Al5RuSc in P4/mmm by HSE06 hybrid DFT => density of states N(E) averaged over approximately EF ± 0.4 eV 0.300 states/eV per atom
Ni2V3(101) in I4/mmm, 9.9 Å film by r2SCAN meta-GGA => electron work function 4.30 eV
Sn4NbTi in I4/mcm, neutral Nb on the Sn site, 24-atom cell, from the pure elements by r2SCAN+rVV10 (remark: doubtful: it includes the strain energy of another functional's geometry) => formation enthalpy 1.21 eV
ScCu4Al in F-43m, Ge substituting for Al, 1 in 4 by SOGGA => density of states N(E) averaged over approximately EF ± 0.4 eV 0.280 states/eV per atom
In4Se3S in Imm2, neutral In on the Se site (site 1 of 3), 32-atom cell, from the pure elements by r2SCAN+rVV10 => formation enthalpy 2.88 eV
Pb3Ca5 in P63/mcm by r2SCAN meta-GGA => formation energy from the elements -0.68 eV atom⁻¹
Zn15Rh in P312 by r2SCAN meta-GGA => lattice constant a 5.467 angstrom, c lattice constant 8.573 angstrom
Pb19Sn2S15Se6 in P1, close pair by DFT (PBEsol) => minimum Sn–Sn separation 4.102 angstrom
Ca4NBiSe in Cmcm, neutral Bi on the Se site, 28-atom cell, from the pure elements by r2SCAN meta-GGA => formation enthalpy 2.54 eV
MoZr2Si2 in P4/mbm by HISS => density of states N(E) averaged over approximately EF ± 0.4 eV 0.259 states/eV per atom
Ga2AuBa(001) in Cmcm, 7.2 Å film by r2SCAN meta-GGA => surface energy per unit area 0.68 J/m2
double perovskite WCdBa2O6 in Fm-3m, substitutional Hg impurity at the Cd site, 1 in 4 by r2SCAN meta-GGA => substitutional energy 2.56 eV
L12 Ni3Ge in Pm-3m, substitutional Rh impurity at the Ge site, 1 in 8 by DFT (PBEsol) => substitutional energy 2.25 eV
Si7Ge in Cm by PET-OMat-S (machine-learned potential) => ΔE_mix vs. P63/mmc Si and P63/mmc Ge 8.621 meV per atom
LaNiCu11 in P-1 by DFT-LDA => density of states N(E) averaged over approximately EF ± 0.4 eV 0.371 states/eV per atom
Pb4SSeTe2 in P2/m by HSE06 hybrid DFT => theoretical widest DOS gap near the Fermi level EF 1.007 eV, theoretical energy gap between occupied and unoccupied states 1.007 eV